Calculated properties

LDA gives trigonal HgZn5S5Se (P3m1, no. 156) a C13 of 50.80 GPa, a C33 of 152.7 GPa, a C44 of 25.45 GPa, a Hill-averaged Poisson ratio of 0.329, a polycrystalline P-wave velocity of 4.742 km s⁻¹ and an isotropic aggregate VS of 2.394 km s⁻¹.
PBEsol gives monoclinic Bi3SbSe3 (P21/m, no. 11) a ΔEf of -0.20 eV/atom.
BEEF-vdW gives Pt2Ni3 (Immm) a calculated Eg of 0.00 eV.
OFR2 predicts that monoclinic C6H9N3S2 (P21, no. 4) ((001) in-plane biaxial strain of +3%) has an electron band mass of 2.29 m_e.
MACE-MPA-0 (machine-learned potential) gives orthorhombic Ti3NbMn4 (Pmmm, no. 47) a V/N of 13.6 Å^3/atom.
HSE06 predicts that orthorhombic Cu2CoI4 (Fmm2, no. 42) ((001) in-plane biaxial strain of +2.25%) has a maximum atom-resolved spin moment of 2.564 μ_B and a median of the optical transition energies of 7.817 eV.
PBEsol predicts that tetragonal In2Al2NAs3 (P-4m2, no. 115) has a ΔEf of -0.17 eV/atom.
DD-r2SCANH predicts that trigonal TiSeO (P31, no. 144) has a calculated Eg of 2.56 eV.
PBEsol gives Pb3ZrTiRuO9 (Amm2) (+2.4% biaxial strain in the (100) plane) (remark: doubtful: the k-mesh, or the interpolation on it, may be too coarse) a V/N of 13.2 Å^3/atom.
r2SCAN predicts that orthorhombic Ti7W5 (Cmmm, no. 65) ((001) in-plane biaxial strain of -1.5%) has a maximum first-shell bond length around titanium of 3.434 Å and an ε⊥ (normal to the (001) plane) of 1.464 %.
PBEsol predicts that orthorhombic Al4N2AsSb (Pmm2, no. 25) has a mean density of states in a window of roughly ±0.2 eV centred on EF of 0.225 states/eV per atom.
r2SCAN gives orthorhombic Ca3MgS4 (Cmmm, no. 65) a ΔEf of -2.23 eV/atom.
PBEsol gives CoAgAl2 (Fm-3m) a lowest Γ-point phonon frequency excluding acoustic modes (imaginary reported as negative) of 130.0 1/cm.
LDA (VWN) gives tetragonal FePdMn2N (P4/mmm, no. 123) a mean density of states in a window of roughly ±0.2 eV centred on EF of 1.147 states/eV per atom, a spin polarization near EF of -4.79 % and a maximum atom-resolved spin moment of 2.338 μ_B.
LDA gives triclinic ScAl5As5Se (P1, no. 1) a mean density of states in a window of roughly ±0.4 eV centred on EF of 0.217 states/eV per atom.
TASK predicts that tetragonal AgAuIn2Te4 (I-42m, no. 121) has a calculated minimum vertical band gap of 0.287 eV.
WC predicts that tetragonal Ti2TaFe (P4/mmm, no. 123) has a mean density of states in a window of roughly ±0.2 eV centred on EF of 0.859 states/eV per atom and an average Fermi velocity of 3.229 10⁵ m/s.
AM05 gives tetragonal Sr2Zn3Ga4Si (P-4m2, no. 115) (remark: doubtful: it includes the strain energy of another functional's geometry) a ΔEf of -0.34 eV/atom.
HSE06 predicts that monoclinic Nb3Mo2CrC2N4 (Cm, no. 8) has a mean density of states in a window of roughly ±0.4 eV centred on EF of 0.232 states/eV per atom.
PBEsol predicts that orthorhombic SrNiSi2 (Cmcm, no. 63) has a calculated Eg of 0.00 eV.
HSE06 predicts that orthorhombic MgCdHg2Se4 (Amm2, no. 38) has a theoretical density of 6.200 g/cc and an average distance from each atom to its closest neighbor of 2.625 Å.
LDA gives HfScIr2 (P4/mmm) a mean density of states in a window of roughly ±0.4 eV centred on EF of 0.708 states/eV per atom.
MS1 predicts that orthorhombic ScMn2B6 (Immm, no. 71) (non-spin-polarized) has a calculated Eg of 0.00 eV.
HSE06+D3 gives monoclinic C5H11NO5 (Cc, no. 9) (at p = 2 GPa) a calculated minimum vertical band gap of 6.899 eV.
PBEsol predicts that tetragonal Na2AlH5 (P4/mmm, no. 123) ((110) in-plane biaxial strain of +2.4%) has a calculated Eg of 1.60 eV.
rVV10 predicts that C10H7F2N3O (P-1) (remark: doubtful) has a hole conductivity effective mass (directional harmonic mean) of 2.263 m_e.
r2SCAN predicts that orthorhombic Cd2Hg2SeTe3 (Fmm2, no. 42) (remark: doubtful: the gap is so narrow that the bands may be inverted) has an electron band mass of 0.02 m_e.
PBEsol predicts that B19 VPt (uniaxial [100] strain of +3.6%) has an average Fermi velocity of 3.039 10⁵ m/s, an E(ε) − E(0) of 20.50 meV/atom and a uniaxial stress σ (positive in tension) of 12.81 GPa.
r2SCAN gives trigonal Mg3Zn3S2Se4 (P3m1, no. 156) a V/N of 23.3 Å^3/atom.
PBEsol predicts that rhombohedral CdHg2ZnTe4 (R3m, no. 160) has a mean density of states in a window of roughly ±0.2 eV centred on EF of 0.474 states/eV per atom.
PBEsol gives orthorhombic TiCoSi (Pnma, no. 62) ((001) in-plane biaxial strain of -0.8%) a mean density of states in a window of roughly ±0.4 eV centred on EF of 0.765 states/eV per atom, an E(ε) − E(0) of 1.761 meV/atom and an average in-plane stress (tensile positive) of -2.605 GPa.
PET-MAD-S 1.6+D3(BJ) (machine-learned potential) predicts that tetragonal Na2HI (P4/mmm, no. 123) has a lowest Γ-point phonon frequency excluding acoustic modes (imaginary reported as negative) of -161.8 1/cm.